| compound | system | method | result |
|---|---|---|---|
| P21/c Hf₀.₅Zr₀.₅O₂ with 6.25% of the cations replaced by Lu, charge-balanced by O vacancies at 1.56% site concentration | fully relaxed Hf₁₅Zr₁₅Lu₂O₆₃ supercell, one special quasi-random structure | r²SCAN+rVV10 | Bader charge of Lu (average) 2.20 e; Bader charge of Hf (average) 2.72 e; Bader charge of Zr (average) 2.68 e; Bader charge of O (average) -1.36 e |
| Hf₀.₅Zr₀.₅O₂ (polar orthorhombic Pca2₁) doped with Lu on 6.25% of the cation sublattice and charge-balanced by vacancies on 1.56% of O sites | (001) film, in-plane biaxial strain 0%, a single quasi-random Hf₁₅Zr₁₅Lu₂O₆₃ configuration | r²SCAN+rVV10 | Bader charge of Lu (average) 2.21 e; Bader charge of Hf (average) 2.73 e; Bader charge of Zr (average) 2.69 e; Bader charge of O (average) -1.36 e |
| ZrO₂ in the tetragonal P42/nmc structure with Lu replacing 12.5% of the cations, charge-balanced by vacancies on 3.12% of the O sites | fully relaxed Zr₂₈Lu₄O₆₂ supercell, one special quasi-random structure | r²SCAN+rVV10 | Bader charge of Lu (average) 2.24 e; Bader charge of Zr (average) 2.69 e; Bader charge of O (average) -1.36 e |
| antipolar orthorhombic (Pbca) HfO₂ co-doped with 3.12 cat.% Lu and 3.12 cat.% Ta | fully relaxed Hf₃₀LuTaO₆₄ supercell, one special quasi-random structure | r²SCAN+rVV10 | Bader charge of Lu (average) 2.22 e; Bader charge of Hf (average) 2.73 e; Bader charge of Ta (average) 3.04 e; Bader charge of O (average) -1.36 e |
| non-polar orthorhombic (Pbcn) HfO2 with Lu on 6.25% of the cation sites and compensating vacancies on 1.56% of the O sites | stress-free, one quasi-random Hf30Lu2O63 cell | r²SCAN+rVV10 | Bader charge of Lu (average) 2.22 e; Bader charge of Hf (average) 2.73 e; Bader charge of O (average) -1.37 e |
| (Lu, Ta) co-doped monoclinic Hf₀.₅Zr₀.₅O₂ (P21/c) with 3.12% Lu and 3.12% Ta on the cation sites | fully relaxed Hf₁₅Zr₁₅LuTaO₆₄ supercell, one special quasi-random structure | r²SCAN+rVV10 | Bader charge of Lu (average) 2.21 e; Bader charge of Hf (average) 2.72 e; Bader charge of Zr (average) 2.68 e; Bader charge of Ta (average) 3.04 e; Bader charge of O (average) -1.35 e |
| polar Pca2₁ ZrO₂ with cation-site fractions of 12.5% Lu and 12.5% Nb | fully relaxed Zr₂₄Lu₄Nb₄O₆₄ supercell, one special quasi-random structure | r²SCAN+rVV10 | Bader charge of Lu (average) 2.22 e; Bader charge of Zr (average) 2.69 e; Bader charge of Nb (average) 2.87 e; Bader charge of O (average) -1.33 e |
| polar Pca2₁ HfO₂ with cation-site fractions of 12.5% Lu and 12.5% Nb | fully relaxed Hf₂₄Lu₄Nb₄O₆₄ supercell, one special quasi-random structure | r²SCAN+rVV10 | Bader charge of Lu (average) 2.22 e; Bader charge of Hf (average) 2.73 e; Bader charge of Nb (average) 2.88 e; Bader charge of O (average) -1.34 e |
| tetragonal (P42/nmc) ZrO₂ co-doped with 6.25 at.% Lu and 6.25 at.% Ta (cation basis) | fully relaxed Zr₂₈Lu₂Ta₂O₆₄ supercell, one special quasi-random structure | r²SCAN+rVV10 | Bader charge of Lu (average) 2.24 e; Bader charge of Zr (average) 2.70 e; Bader charge of Ta (average) 3.01 e; Bader charge of O (average) -1.34 e |
| monoclinic (P21/c) ZrO2 with Lu on 6.25% of the cation sites and compensating vacancies on 1.56% of the O sites | stress-free, one quasi-random Zr30Lu2O63 cell | r²SCAN+rVV10 | Bader charge of Lu (average) 2.20 e; Bader charge of Zr (average) 2.68 e; Bader charge of O (average) -1.35 e |
| antipolar orthorhombic (Pbca) HfO₂ co-doped with 3.12 cat.% Lu and 3.12 cat.% Nb | fully relaxed Hf₃₀LuNbO₆₄ supercell, one special quasi-random structure | r²SCAN+rVV10 | Bader charge of Lu (average) 2.22 e; Bader charge of Hf (average) 2.73 e; Bader charge of Nb (average) 2.88 e; Bader charge of O (average) -1.36 e |